DFT results

(100) Ti₂GeSi₃ surface (space group C2), film thickness 6.4 Å by vdW-DF-C09 -> workfunction 4.2 eV
Cd₃Hg₂Zn₂Te₇ (space group R3m) by PET-OMat-S+D3(BJ) (machine-learned potential) -> ΔHf -0.3 eV atom⁻¹
YTiZr2 (space group P3m1), Lu substituting for Zr (site 2 of 6), 4.17% Lu by PBE -> lattice constant a 3.262 angstrom, c 31.01 angstrom, average of the 12 shortest interatomic distances from the doping site 3.178 angstrom, ΔV/V (per-atom volumes) 0.415 %
(100) rutile vanadium dioxide surface, film thickness 9.1 Å by PBE -> workfunction 5.7 eV [experimental value: VO2 (P21/c): work function 4.81 eV]